At the HSE06 on r²SCAN geometries level, a Zn atom (bonded to 5 O; 3.66 Å from the defect) at an O vacancy (charge +2; the missing O was bonded to 2 In and 1 Zn; nearest metals In at 2.2 Å, In at 2.4 Å, Zn at 2.6 Å, Zn at 3.7 Å and Zn at 3.7 Å) in low-density amorphous InGaZnO4 (5.53 g/cm³) (remark: such values missed their lab check; a learned potential made the glass; the sign means little, as η is near 1) shows a quadrupole coupling C_Q of ⁶⁷Zn of 11.7 MHz.